Computed values

With HSE06, we obtain for tetragonal Cd4BeTe5 [I-4, tetragonal] a computed Eg (direct) of 1.92 eV, a computed band gap including spin-orbit coupling of 1.61 eV, a ρ of 5.65 g/cc and a formation energy with respect to competing phases of 18 meV/atom.
With PBEsol, we obtain for cubic Ti3Nb [Fm-3m, cubic] a G of 9 GPa and an elastic modulus (E) of 27 GPa.
Calculations on Ba3CaO4 [R-3c] with r2SCAN yield a V/N of 20.0 A^3/atom.
Calculations on trigonal CuZr4S8 [P3m1, trigonal] with r2SCAN yield a bulk modulus of 47 GPa.
With r2SCAN, we obtain for a (01-12)-oriented surface of rhombohedral CsMnH3 [R-3m, rhombohedral] a specific surface energy of 0.30 J m⁻².
Calculations on orthorhombic Zr2Ni3 [Cmcm, orthorhombic] (spin-orbit: if heavy) with r2SCAN yield an electrical resistivity of a square nanowire 8 nm wide at room temperature (r2SCAN, with any SOC correction) of 57.0 μΩ cm.
With strained cells' stresses (r²SCAN), we obtain for Mg5CdO6 [C2/m] an input longitudinal modulus for the AMSET calculation of 305 GPa.
With r2SCAN, we obtain for a (010)-oriented surface of orthorhombic TiTa4B6 [Cmmm, orthorhombic] a specific surface energy of 3.38 J m⁻².
Calculations on the (10-12) surface of GdFe4B [P6/mmm] with r2SCAN yield a work function of 4.04 eV.
Calculations on tetragonal HfCuAu [P4/nmm, tetragonal] with r2SCAN yield a magnetic moment of 0.07 μB/atom.
Calculations on tetragonal CsTbTe4 [P4/nbm, tetragonal] with HSE06 (remark: 4f levels left out) yield a computed Eg (direct) of 1.47 eV.
With r²SCAN, harmonic, we obtain for orthorhombic PrTiN2 [Pmmn, orthorhombic] a frequency of the lowest-lying optic mode at the Brillouin-zone centre (r²SCAN, imaginary taken as negative) of 96 cm-1, a highest Γ-point phonon frequency without LO-TO splitting (r2SCAN) of 632 cm-1, a lowest cell-doubling phonon frequency (r2SCAN, negative if imaginary) of 57 cm-1, a r2SCAN imaginary soft-mode frequency (most negative value, 0 if none) of 0 cm-1, a r²SCAN maximum phonon frequency ω_max of 696 cm-1 and a first moment of the normalized r2SCAN phonon density of states of 324 cm-1.